Computed values

We ran HSE06 ΔSCF on r²SCAN+rVV10 geometries on a surface Ti atom (bonded to 5 O, and to F of the adsorbate; 1.7 Å below the adsorbate-free surface's top heavy atom; Ti-O 1.75 to 2.14 Å, Ti-adsorbate F 2.03 Å) beside intact adsorbed MoF6 on hydroxylated anatase TiO2(001), with 4.7 terminal OH per nm² (coverage 0.78 per nm²) (remark: its lab check passed, but had no case like this; the real surface's full reconstruction is left out; at best metastable, as a reacted form is lower; less sure for a transition metal in a compound) and found that its Ti 2p3/2 CLS relative to the substrate component is 0.01 eV.
When a Ti atom (bonded to 4 N, and to 2 O of the surface) of intact adsorbed Ti(NMe2)4 on Mo(110)-(2×1) with 0.5 ML of O in threefold hollow sites (coverage 0.89 × 10¹⁴ cm⁻²) is calculated with RPBE ΔSCF on r²SCAN+rVV10 geometries (remark: not checked against measurements; at best metastable, as a reacted form is lower; less sure for a transition metal in a compound), the core-level Ti 2p3/2 binding-energy shift (relative to Ti bonded to 4 N in gaseous Ti(NMe2)4, after adding the adsorbate-free surface's work function) is -0.07 eV.